{"compound": "glassy InGaZnO4", "system": "In atom (with a share of the trapped electrons; neighbours O at 2.06, 2.14 and 2.25 Å; nearest metal Ga at 2.68 Å; 2.27 Å from the defect) at an O vacancy (charge 0; the missing O was bonded to 1 In, 1 Ga and 2 Zn; nearest metals Ga at 1.8 Å, In at 2.3 Å, Zn at 2.5 Å, Zn at 2.5 Å and Zn at 3.2 Å)", "method": "HSE06 on r2SCAN geometries", "remark": "such values missed their lab check, which had only other elements; a learned potential made the glass", "C_Q (e²qQ/h) of ¹¹⁵In [MHz]": -446, "quadrupolar asymmetry": 0.45}